| Crystal | Case | Method | Remark | Reaction energy of the ligand's uptake [eV] |
|---|---|---|---|---|
| ScF<sub>3</sub>(100), fivefold site | reaction Sc* + F* + CH3OH(g) → Sc(OCH3)* + HF(g) at a top Sc atom (originally bonded to 5 F), surface unit cell of 1.62 nm² | RPBE//r2SCAN+rVV10 | not checked against measurements | 0.67 |
| LaF<sub>3</sub> surface with (0001) orientation | reaction La(acac)* + F* + Hacac(g) → La(acac)2* + HF(g) at a top La atom (originally bonded to 9 F), surface unit cell of 1.33 nm² | HSE06-D3(BJ)//r2SCAN+rVV10 | not checked against measurements; a state may be metastable | -0.02 |
| pristine α-Al<sub>2</sub>O<sub>3</sub>(0001) | reaction Al(acac)* + Hacac(g) → Al(acac)2* + H* (on O) at a top Al atom (originally bonded to 3 O), surface unit cell of 1.37 nm² | r2SCAN+rVV10 | not checked against measurements; a state may be metastable; crowded by its periodic images | -2.62 |
| a-HfO<sub>2</sub> surface, F surface density 6.7 nm⁻² | reaction Hf* + TMEDA(g) → Hf(TMEDA)* (TMEDA = tetramethylethylenediamine) at a top Hf atom (originally bonded to 5 F and 1 O), surface unit cell of 1.19 nm² | r2SCAN+rVV10 | not checked against measurements; a state may be metastable; one patch of a glass that a learned potential made; the surface is metastable, as it has a lower form | -2.17 |
| 5-fold site of α-AlF<sub>3</sub>(01-12) | reaction Al* + TMEDA(g) → Al(TMEDA)* (TMEDA = tetramethylethylenediamine) at a top Al atom (originally bonded to 5 F), surface unit cell of 1.92 nm² | r2SCAN+rVV10 | not checked against measurements | -2.87 |
| fluorinated β-Ga<sub>2</sub>O<sub>3</sub> (010) surface with an F coverage of 11.6 nm⁻² | reaction Ga(HCOO)* + F* + HCOOH(g) → Ga(HCOO)2* + HF(g) at a top Ga atom (originally bonded to 3 F and 2 O), surface unit cell of 1.37 nm² | rev-vdW-DF2//r2SCAN+rVV10 | not checked against measurements; the surface is metastable, as it has a lower form | -0.37 |
| HfF4(100) | reaction Hf* + F* + CH3SH(g) → Hf(SCH3)* + HF(g) at a top Hf atom (originally bonded to 6 F), 1.52 nm² cell | ωB97M-V//r2SCAN+rVV10 | not checked against measurements | 0.63 |
| MgF2(110) | reaction Mg* + F* + HCl(g) → MgCl* + HF(g) at a top Mg atom (originally bonded to 5 F), 1.58 nm² cell | RPBE//r2SCAN+rVV10 | not checked against measurements; a state may be metastable | 1.11 |
| MgCl2(10-14) | reaction Mg* + pyridine(g) → Mg(py)* (py = pyridine) at a top Mg atom (originally bonded to 5 Cl), 1.56 nm² cell | r2SCAN+rVV10 | not checked against measurements | -1.27 |
| β-ZrF<sub>4</sub>(-111) surface | reaction ZrCl* + F* + HCl(g) → ZrCl2* + HF(g) at a top Zr atom (originally bonded to 6 F), surface unit cell of 1.80 nm² | HSE06-D3(BJ)//r2SCAN+rVV10 | not checked against measurements | 0.36 |
| amorphous AlOF | reaction Al* + F* + HI(g) → AlI* + HF(g) at a top Al atom (originally bonded to 4 F and 2 O), reconstructed surface, 1.39 nm² cell | HSE06-D3(BJ)//r2SCAN+rVV10 | not checked against measurements; one site of one small amorphous model | 0.04 |
| F-terminated wurtzite ZnO(10-10) with 11.9 F/nm² | reaction Zn* + F* + CH4(g) → Zn(CH3)* + HF(g) at a top Zn atom (originally bonded to 4 F and 1 O), surface unit cell of 1.34 nm² | r2SCAN+rVV10 | not checked against measurements; the surface is metastable, as it has a lower form | 1.46 |
| uncovered (110) surface of SnO<sub>2</sub> in the rutile structure | reaction Sn* + HCOOH(g) → Sn(HCOO)* + H* (on O) at a top Sn atom (originally bonded to 5 O), surface unit cell of 1.29 nm² | ωB97M-V//r2SCAN+rVV10 | not checked against measurements; sensitive to the slab's thickness | -3.19 |
| β-ZrF<sub>4</sub>(100) surface | reaction Zr(PMe3)* + PMe3(g) → Zr(PMe3)2* at a top Zr atom (originally bonded to 6 F), surface unit cell of 1.54 nm² | HSE06-D3(BJ)//r2SCAN+rVV10 | not checked against measurements; a state may be metastable | -0.40 |
| InF<sub>3</sub> surface with (01-12) orientation | reaction In* + F* + HCOOH(g) → In(HCOO)* + HF(g) at a top In atom (originally bonded to 6 F), surface unit cell of 1.17 nm² | r2SCAN+rVV10 | not checked against measurements | -0.64 |
| fluorinated bixbyite In2O3(111), with 3.4 F per nm² | reaction InBr2* + F* + SiBr4(g) → InBr3* + SiFBr3(g) at a top In atom (originally bonded to 3 O and 3 F), 1.78 nm² cell | HSE06-D3(BJ)//r2SCAN+rVV10 | not checked against measurements; a state may be metastable | -1.08 |
| fluorinated (111) surface of cubic bixbyite Y<sub>2</sub>O<sub>3</sub>, 3.1 F atoms/nm² | reaction Y(acac)2* + F* + Hacac(g) → Y(acac)3* + HF(g) at a top Y atom (originally bonded to 3 O and 3 F), surface unit cell of 1.94 nm² | rev-vdW-DF2//r2SCAN+rVV10 | not checked against measurements; a state may be metastable | 0.70 |
| fluorinated monoclinic ZrO2(-111), with 18.0 F per nm² | reaction ZrI* + F* + HI(g) → ZrI2* + HF(g) at a top Zr atom (originally bonded to already come out onto the surface, 6.4 Å from its site, and has 6 F), in a rebuilt form of the surface, 1.33 nm² cell | r2SCAN+rVV10 | not checked against measurements; a state may be metastable; the surface has many rebuilt forms, and lower ones may exist; the surface is metastable, as it has a lower form | 0.36 |
| SrF2(111) | reaction Sr* + F* + Hacac(g) → Sr(acac)* + HF(g) at a top Sr atom (originally bonded to 7 F), 1.29 nm² cell | RPBE//r2SCAN+rVV10 | not checked against measurements | 1.19 |
| NiF2(110) | reaction Ni(CH3)* + F* + CH4(g) → Ni(CH3)2* + HF(g) at a top Ni atom (originally bonded to 5 F), 1.20 nm² cell | rev-vdW-DF2//r2SCAN+rVV10 | not checked against measurements; includes a rearrangement of the surface | 1.01 |
| adatom on Mo(110) | reaction Mo(CO)3* + CO(g) → Mo(CO)4* at the added Mo atom (originally bonded to 4 Mo), surface unit cell of 1.75 nm² | RPBE//r2SCAN+rVV10 | not checked against measurements; a state may be metastable; a structure isn't fully relaxed | -1.16 |
| GaF<sub>3</sub>(01-12) plus one GaF<sub>3</sub> unit | reaction Ga* + F* + HCl(g) → GaCl* + HF(g) at the added Ga atom (originally bonded to 6 F), surface unit cell of 2.01 nm² | RPBE//r2SCAN+rVV10 | not checked against measurements | -0.33 |
| amorphous SiO2 with 1.4 free OH per nm² | reaction Si* + CH3SH(g) → Si(SCH3)* + H* (on O) at a top Si atom (originally bonded to 4 O), 1.45 nm² cell | RPBE//r2SCAN+rVV10 | not checked against measurements; one patch of a glass that a learned potential made; the site is in a strained three-membered ring; the surface is metastable, as it has a lower form | -0.20 |
| fluorinated monoclinic ZrO2(-111), with 18.0 F per nm² | reaction Zr* + F* + SiCl4(g) → ZrCl* + SiFCl3(g) at a top Zr atom (originally bonded to already come out onto the surface, 6.4 Å from its site, and has 6 F), in a rebuilt form of the surface, 1.33 nm² cell | HSE06-D3(BJ)//r2SCAN+rVV10 | not checked against measurements; the surface has many rebuilt forms, and lower ones may exist; the surface is metastable, as it has a lower form | -0.29 |